We ran HSE06 on r2SCAN geometries on a Zn atom (bonded to 5 O; 2.53 Å from the defect) at interstitial H (charge +1; as a hydroxyl; nearest metals Zn at 2.4 Å, In at 2.5 Å, Zn at 2.5 Å, In at 2.6 Å and Zn at 2.7 Å) in amorphous In-Ga-Zn oxide (In:Ga:Zn = 1:1:4) (remark: such values missed their lab check; a learned potential made the glass; includes a lasting rearrangement of the glass) and found that its ⁶⁷Zn C_Q is -24.7 MHz.

We ran LAK with a full core hole on r2SCAN geometries on an O atom (neighbours Ga at 1.91 Å (which has 6 O), Ga at 1.93 Å (5 O), In at 2.16 Å (5 O)) in amorphous InGaO_x (In/Ga = 2/1) (sample 2, generated by quenching, no defect introduced, smeared by 1 eV, energy axis anchored to the peak position measured for ZnO) (remark: not checked against measurements; a learned potential made the glass) and found that its O K-edge absorption intensity at the top of peak 1 of 2 (as a cross section) is 0.83 Mb and its X-ray absorption cross-section σ at the 2nd of 2 O K-edge peaks is 1.03 Mb.

When Mg on Hf's site next to Ti on Hf's site in monoclinic HfO2 [P21/c] (net spin 1 μB at charge -1 and 0 μB at charge -2) is calculated with HISS (remark: one charge is never the lowest (negative U); such values missed their lab check), the vertical optical emission energy, conduction band to defect, charge -1 before capture is 3.39 eV and the Franck-Condon photoionization energy for electron release from charge -2 is 6.43 eV.

When the (Y_Al + Cl_O) complex in α-Al2O3 (charge +2, spin 1/2, about C1 symmetry, nucleus: Al with 6 O at 1.84 to 1.98 Å, 1.87 Å from the atom with the most spin) is calculated with PBEsol on HSE06 geometries, the ²⁷Al quadrupolar coupling constant is -2.29 MHz and the integrated spin magnetization in the atom's Voronoi volume is -0.004 electrons.

We ran r²SCAN on the polar Pca2₁ phase of Hf0.5Zr0.5O2 with 6.25 cat.% Zn and 6.25 cat.% W (no applied stress, Hf14Zr14Zn2W2O64 quasirandom supercell (one configuration), homogeneous reversal via polar-spacer layer interchange) (remark: the same calculation in r2SCAN+rVV10 missed its lab check; another path to the same state is lower; real films switch at far lower fields) and found that its E_c,int from the path's maximum slope, forward direction is 14.8 MV/cm and its E_c (intrinsic, max. path slope, backward) is 8.3 MV/cm.

We ran r2SCAN with a full core hole on an O atom (neighbours Ga at 1.90 Å (which has 4 O), Zn at 1.96 Å (4 O), In at 2.13 Å (5 O), Zn at 2.14 Å (4 O); 2.1 Å from the defect) at an O vacancy (charge +2; the missing O was bonded to 1 Ga and 2 Zn; nearest metals Zn at 2.0 Å, Ga at 2.1 Å, Zn at 2.3 Å, In at 3.5 Å and Ga at 3.6 Å) in a-InGaZnO (In:Ga:Zn = 4:2:3) (1 eV broadening, energies calibrated against the measured ZnO peak) (remark: not checked against measurements; a learned potential made the glass) and found that its O K-edge absorption intensity at the top of peak 1 of 3 (as a cross section) is 1.23 Mb, its X-ray absorption cross-section σ at the 2nd of 3 O K-edge peaks is 0.64 Mb and its oxygen K-edge X-ray absorption cross section at peak 3 of 3 is 0.57 Mb.

When the point defect Si_Y in bixbyite O3Y2 (charge +2, C1 but nearly C2 symmetry, local vibrational mode: the 4th highest of 4, mostly of atoms other than the defect's Si) is calculated with r²SCAN (remark: its lab check passed, but had no case like this), the vibrational frequency in the harmonic approximation is 735 cm^-1 and the harmonic wavenumber for ²⁸Si → ³⁰Si isotopic substitution at the Si atom of the defect is 732 cm^-1.

We ran HSE06 ΔSCF on r2SCAN geometries on the (La_Hf + F_O) complex in HfO4Zr [Pc, monoclinic] (polar orthorhombic phase, Hf and Zr in alternate (001) planes, charge 0, on the O site with 2 Hf at 2.04 to 2.13 Å and 1 Zr at 2.17 Å, atom: O with 1 Zr at 2.03 Å, 1 Hf at 2.06 Å and 1 La at 2.21 Å, 2.2 Å from the defect) (remark: such values missed their lab check) and found that its O 1s BE shift referenced to the same crystallographic site in the pristine host is -0.25 eV and its O 1s BE shift referenced to the mean over O sites in the pristine host is -0.49 eV.